## HfTa2C3 (space group P-3m1, trigonal)
r2SCAN, for its lowest face results
γ_s: 1.79 J/m2
work function Φ: 3.38 eV

## Ga4As3Se (space group I-42m)
r2SCAN+rVV10, for its lowest face results
γ_s: 0.40 J/m2
surface ionization energy: 5.05 eV

## Zr4N3 (space group C2/m, monoclinic)
r2SCAN, for its lowest face results
γ_s: 1.62 J/m2
work function Φ: 2.79 eV

## Sc3Al2B2 (space group Cmmm, orthorhombic)
r2SCAN, for its lowest face results
γ_s: 1.55 J/m2
work function Φ: 3.50 eV

## Nb3AlC2 (space group P63/mmc)
r2SCAN, for its lowest face results
γ_s: 2.15 J/m2
work function Φ: 3.95 eV

## Gd2Pt2Cd (space group P4/mbm)
r2SCAN, for its lowest face results
γ_s: 1.06 J/m2
work function Φ: 3.31 eV

## CaLu2O4 (space group Pnma, orthorhombic)
r2SCAN, for its lowest face results
γ_s: 1.09 J/m2
surface ionization energy: 5.60 eV

## Rb2AuCd (space group R3m, rhombohedral)
r2SCAN+rVV10, for its lowest face results
γ_s: 0.10 J/m2
work function Φ: 2.08 eV

## TiTaN (space group P3m1, trigonal)
r2SCAN, for its lowest face results
γ_s: 2.24 J/m2
work function Φ: 3.94 eV

## YHfSn (space group P4/nmm)
r2SCAN, for its lowest face results
γ_s: 0.74 J/m2
work function Φ: 2.97 eV

## TaZn2Ga (space group P4/mmm, tetragonal)
r2SCAN, for its lowest face results
γ_s: 1.65 J/m2
work function Φ: 4.71 eV

## Nb5Se8 (space group C2/m, monoclinic)
PBEsol, for its lowest face results
γ_s: 0.07 J/m2
work function Φ: 5.50 eV